Calculated properties

layered hexagonal (held flat) ZnO with Li on 4.17% of the cation sites and In on 4.17% of the cation sites (stress-free, one quasi-random Zn44Li2In2O48 cell) was studied in DFT (r2SCAN) (remark: not checked against measurements), where its energy above the wurtzite phase equals 98.7 meV per formula unit.
Within HSE06 on r²SCAN+rVV10 geometries, cubic zinc-blende Zn₀.₆₇Mg₀.₃₃O with Ti substituted on 2.08% of the cation sites and 2.08% of the cation sites left vacant for charge compensation (stress-free, Zn₃₀Mg₁₆TiO₄₈ SQS supercell, one configuration) (remark: not checked against measurements) is found to have an energy above the wurtzite phase of 39.1 meV per formula unit.
Within DFT-PBEsol, rock salt AlN with Sc on 25% of the cation sites (stress-free, one quasi-random Al36Sc12N48 cell) (remark: the same calculation in r2SCAN+rVV10 missed its lab check) is found to have an energy above the wurtzite phase of 74.5 meV per formula unit.
Within HSE06 on r²SCAN+rVV10 geometries, halite-type AlN with chromium replacing 41.7% of the host cations (stress-free, Al₂₈Cr₂₀N₄₈ SQS supercell, one configuration) (remark: the same calculation in r2SCAN+rVV10 missed its lab check; a structure wasn't relaxed in its final electronic state; an electronic state is unsure; a structure has almost no gap, so the k-mesh may be too coarse; sensitive to the k-mesh or electronic state) is found to have an energy above the wurtzite phase of -284.2 meV per formula unit.
Within r²SCAN+rVV10, h-BN-like GaN with 33.3% Y substitution on the cation sublattice, layers constrained to be planar (stress-free, Ga₃₂Y₁₆N₄₈ SQS supercell, one configuration) (remark: not checked against measurements) is found to have an energy above the wurtzite phase of 250.6 meV per formula unit.
h-BN-like GaN with 8.33% La substitution on the cation sublattice, layers constrained to be planar (stress-free, Ga₄₄La₄N₄₈ SQS supercell, one configuration) was studied in DFT (LDA) (remark: not checked against measurements), where its energy above the wurtzite phase equals 424.6 meV per formula unit.
Within HSE06 on r²SCAN+rVV10 geometries, zinc blende AlN co-doped with 4.17% Zn and 4.17% Si on the cation sites (stress-free, Al₄₄Zn₂Si₂N₄₈ SQS supercell, one configuration) (remark: not checked against measurements) is found to have an energy above the wurtzite phase of 54.7 meV per formula unit.
Within HSE06 on r²SCAN+rVV10 geometries, (Ca, Hf)-codoped GaN in the rocksalt structure (25% and 25% of cation sites, respectively) (stress-free, Ga₂₄Ca₁₂Hf₁₂N₄₈ SQS supercell, one configuration) (remark: the same calculation in r2SCAN+rVV10 missed its lab check) is found to have an energy above the wurtzite phase of 175.4 meV per formula unit.
Within r²SCAN+rVV10, (Mg, Mo) co-doped layered hexagonal AlN with 12.5% Mg and 4.17% Mo on the cation sites, layers held flat (stress-free, Al₄₀Mg₆Mo₂N₄₈ SQS supercell, one configuration) (remark: not checked against measurements) is found to have an energy above the wurtzite phase of 128.8 meV per formula unit.
Within DFT (r2SCAN), (Mg, Nb) co-doped layered hexagonal GaN with 33.3% Mg and 16.7% Nb on the cation sites, layers held flat (stress-free, Ga₂₄Mg₁₆Nb₈N₄₈ SQS supercell, one configuration) (remark: not checked against measurements) is found to have an energy above the wurtzite phase of 128.2 meV per formula unit.
Within DFT (LDA), zinc-blende-type Al₀.₆₇Sc₀.₃₃N alloyed with Gd at a cation fraction of 2.08% (stress-free, Al₃₁Sc₁₆GdN₄₈ SQS supercell, one configuration) (remark: not checked against measurements) is found to have an energy above the wurtzite phase of 112.7 meV per formula unit.
Within r²SCAN+rVV10, nonpolar layered hexagonal AlN in which the layers are held flat and indium substitutes for 16.7% of the cations by filling neighboring basal layers in sequence (unstrained Al₄₀In₈N₄₈ supercell) (remark: not checked against measurements) is found to have an energy above the wurtzite phase of 323.3 meV per formula unit.
Within DFT-PBEsol, h-BN-like GaN with 16.7% In substitution on the cation sublattice, layers constrained to be planar (stress-free, Ga₄₀In₈N₄₈ SQS supercell, one configuration) (remark: not checked against measurements) is found to have an energy above the wurtzite phase of 439.3 meV per formula unit.
Within DFT-PBEsol, Hf-doped rocksalt Al₀.₆₇Sc₀.₃₃N with Hf on 6.25% of cation sites and charge-compensating cation vacancies on 2.08% (stress-free, Al₂₈Sc₁₆Hf₃N₄₈ SQS supercell, one configuration) (remark: the same calculation in r2SCAN+rVV10 missed its lab check) is found to have an energy above the wurtzite phase of -13.1 meV per formula unit.
Within DFT (LDA), zinc-blende-type AlN alloyed with La at a cation fraction of 25% (stress-free, Al₃₆La₁₂N₄₈ SQS supercell, one configuration) (remark: not checked against measurements) is found to have an energy above the wurtzite phase of 150.7 meV per formula unit.
nitrogen-deficient layered hexagonal GaN (no buckling allowed) with Be at a cation fraction of 12.5% compensated by vacancies at 4.17% of the nitrogen positions (stress-free, Ga₄₂Be₆N₄₆ SQS supercell, one configuration) was studied in DFT-PBEsol (remark: not checked against measurements), where its energy above the wurtzite phase equals 427.7 meV per formula unit.
Si-doped layered hexagonal GaN with charge-compensating cation vacancies (Si on 18.8%, vacancies on 6.25% of cation sites), layers held flat (stress-free, Ga₃₆Si₉N₄₈ SQS supercell, one configuration) was studied in DFT (LDA) (remark: not checked against measurements), where its energy above the wurtzite phase equals 410.4 meV per formula unit.
zinc-blende-type GaN alloyed with Er at a cation fraction of 33.3% (stress-free, Ga₃₂Er₁₆N₄₈ SQS supercell, one configuration) was studied in HSE06 on r²SCAN+rVV10 geometries (remark: not checked against measurements), where its energy above the wurtzite phase equals 72.9 meV per formula unit.
(Ca, Si) co-doped layered hexagonal AlN with 16.7% Ca and 16.7% Si on the cation sites, layers held flat (stress-free, Al₃₂Ca₈Si₈N₄₈ SQS supercell, one configuration) was studied in r²SCAN+rVV10 (remark: not checked against measurements), where its energy above the wurtzite phase equals 318.7 meV per formula unit.
Within DFT-PBEsol, cubic zinc-blende ZnO with Sc substituted on 4.17% of the cation sites and 2.08% of the cation sites left vacant for charge compensation (stress-free, Zn₄₅Sc₂O₄₈ SQS supercell, one configuration) (remark: not checked against measurements) is found to have an energy above the wurtzite phase of 16.1 meV per formula unit.
halite-type Al₀.₈₃Sc₀.₁₇N with indium replacing 16.7% of the host cations (stress-free, Al₃₂Sc₈In₈N₄₈ SQS supercell, one configuration) was studied in DFT (r2SCAN) (remark: the same calculation in r2SCAN+rVV10 missed its lab check), where its energy above the wurtzite phase equals 354.8 meV per formula unit.
Within DFT (LDA), zinc blende AlN with Mg on 16.7% of the cation sites and Si on 16.7% of the cation sites (stress-free, one quasi-random Al32Mg8Si8N48 cell) (remark: not checked against measurements) is found to have an energy above the wurtzite phase of 22.2 meV per formula unit.
(Zn, O)-codoped rock-salt AlN with 8.33% of the cations replaced by Zn and 8.33% of the anions by O (stress-free, Al₄₄Zn₄N₄₄O₄ SQS supercell, one configuration) was studied in r²SCAN+rVV10 (remark: this method missed its lab check), where its energy above the wurtzite phase equals 326.0 meV per formula unit.
layered hexagonal (held flat) Zn0.67Mg0.33O with Y on 4.17% of the cation sites and compensating vacancies on 2.08% of the cation sites (stress-free, one quasi-random Zn29Mg16Y2O48 cell) was studied in r²SCAN+rVV10 (remark: not checked against measurements), where its energy above the wurtzite phase equals 19.2 meV per formula unit.